First-principles data

crystal; space group; case; theory; result
BiRuO3; R3c; ε_biax = +3% in the (0001) plane, all other strains zero; MACE-MPA-0 (machine-learned potential); "ΔE vs. the undeformed cell 23.22 meV atom⁻¹; mean in-plane stress (negative in compression) 8.996 GPa"
Cs2Sn2Cl3Br3; Pmmm; -; PBE+D3; electron effective mass 0.11 m₀